First-principles data

formula; symmetry; theory; excess of the least direct gap over the band gap by DD-r2SCANH [eV]
AuIn5Se4S4; Cmm2; DD-r2SCANH with spin-orbit coupling; 0.27
SrBiO3; P21/c; DD-r2SCANH with spin-orbit coupling; 0.80